First-principles data

PBEsol with a finer k-mesh on r2SCAN+rVV10 geometries gives (0001)-oriented wurtzite Al0.67Sc0.33N between short-circuited tantalum-terminated TaN(111) electrodes (8 cation planes thick, ordered alloy with zigzag chains of the rarer cation, rock-salt TaN strained to fit the film, abrupt single-domain model, polarized from bottom to top, with one N moved from the film's outermost layer into the electrode at the bottom interface, one per 55 Å², neutral cell) (remark: not checked against measurements; the electrode is strained by up to 5.4%; an electrode reconstructed) an energy to move that N into the electrode of 1.03 eV.
LDA on r2SCAN+rVV10 geometries predicts that (0001)-oriented wurtzite Al0.67Sc0.33N between short-circuited ruthenium-terminated RuAl(001) electrodes (8 cation planes thick, ordered alloy with zigzag chains of the rarer cation, CsCl-type RuAl strained to fit the film, abrupt single-domain model, polarized from bottom to top, with one N moved from the film's outermost layer into the electrode at the top interface, one per 83 Å², neutral cell) (remark: not checked against measurements; the electrode is strained by up to 5.5%) has an energy to move that N into the electrode of 2.52 eV.
r2SCAN+rVV10 predicts that a shorted metal-insulator-metal capacitor with WSi2(110) electrodes and a wurtzite AlN(0001) dielectric (8 cation planes thick, tetragonal WSi2 strained to fit the film, abrupt single-domain model, polarized from bottom to top, with one N moved from the film's outermost layer into the electrode at the top interface, one per 75 Å², neutral cell) (remark: not checked against measurements; an electrode reconstructed) has an energy to move that N into the electrode of 4.65 eV, a number of electrons that the defect gives the bottom electrode's own atoms (Bader) of 0.04, a number of electrons that the defect gives the top electrode's own atoms (Bader) of -1.80, a Bader charge of the moved N of -1.96 e and a depth of the moved N past the electrode's first metal plane of 0.80 Å.
PBEsol on r2SCAN+rVV10 geometries gives (0001)-oriented wurtzite Al0.67Sc0.33N between shorted (111)-oriented aluminum electrodes (8 cation planes thick, ordered alloy with zigzag chains of the rarer cation, fcc Al strained to fit the film, abrupt single-domain model, polarized from bottom to top, with one N moved from the film's outermost layer into the electrode at the top interface, one per 55 Å², neutral cell) (remark: not checked against measurements; an electrode reconstructed) an energy to move that N into the electrode of 2.38 eV.